Simulation summary

| compound | case | functional | remark | result |
|---|---|---|---|---|
| thermal ALD of NiSi on Ni/Si-terminated NiSi(010) (axes b < a < c) from NiCp2, then Si3H8 | doses: 10 Pa for 2 s then 100 Pa for 10 s, with 5 s purges | a mean-field microkinetic model on RPBE//rev-vdW-DF2 (worse than guessing on published processes) | this model missed its lab check; may include a sideways shift of the top layer, which this method favours; growth from the precursor alone may be false; the model has no sink for the precursor's carbon, so any that stays limits growth; no growth of NiSi; that may be false, as this functional puts deposition too far uphill | net Ni growth per cycle (400 °C) 0.022 atoms/nm²; net Si growth per cycle (400 °C) 0.045 atoms/nm² |
| thermal ALD of Ni on Ni(111) from Ni(CH2CHCH2)Cp, then NH3, then H2 | doses: 10 Pa for 2 s then 100 Pa for 10 s then 100 Pa for 10 s, with 5 s purges | a mean-field microkinetic model on RPBE//rev-vdW-DF2 (worse than guessing on published processes) | this model missed its lab check; the model has no sink for the precursor's carbon, so any that stays limits growth; no growth of Ni; that may be false, as this functional puts deposition too far uphill | net Ni growth per cycle (100 °C) 0.00 atoms/nm²; net Ni growth per cycle (200 °C) 0.00 atoms/nm²; net Ni growth per cycle (300 °C) 0.00 atoms/nm²; net Ni growth per cycle (400 °C) 0.00 atoms/nm² |